Calculated properties

r2SCAN meta-GGA gives orthorhombic Pt2NiV (Pmmn, No. 59) a volume of 13 Å³ per atom.

r2SCAN+rVV10 gives tetragonal ordered SnSb0.8As0.2 (I4/mmm, No. 139) a volume of 28 Å³ per atom.

r2SCAN meta-GGA gives Ni2In-type MnFeGe (P63/mmc) a volume of 13 Å³ per atom.

r2SCAN meta-GGA gives Ca5AgZn2 (I4/mcm) a volume of 29 Å³ per atom.

r2SCAN meta-GGA gives CrNi14Pt (P4/mmm) a volume of 11 Å³ per atom.

r2SCAN meta-GGA gives tetragonal CuRhSi (P4/nmm, No. 129) a volume of 13 Å³ per atom.

r2SCAN+U gives Na3Sc3VO8 (R-3m) a volume of 12 Å³ per atom.

r2SCAN meta-GGA gives orthorhombic Rh13Ni3 (Amm2, No. 38) a volume of 13 Å³ per atom.

r2SCAN meta-GGA gives orthorhombic AuLaSrSi3 (Fmmm, No. 69) a volume of 23 Å³ per atom.

r2SCAN meta-GGA gives rhombohedral Bi2SrLi4 (R-3m, No. 166) a volume of 25 Å³ per atom.

r2SCAN meta-GGA predicts that hexagonal Zn2Pt3Y (P6/mmm, No. 191) has a volume of 17 Å³ per atom.

r2SCAN meta-GGA predicts that orthorhombic Ir2La3Si3 (Cmcm, No. 63) has a volume of 22 Å³ per atom.

r2SCAN meta-GGA predicts that hexagonal InZrCo2 (P6_3/mmc, No. 194) has a volume of 16 Å³ per atom.

r2SCAN meta-GGA predicts that tetragonal Pd2CeGe2 (I4/mmm, No. 139) has a volume of 19 Å³ per atom.

r2SCAN+U predicts that Mn2(CO3)3 (P-1) has a volume of 14 Å³ per atom.

r2SCAN meta-GGA predicts that tetragonal GaRh4Y5 (P4/mmm, No. 123) has a volume of 21 Å³ per atom.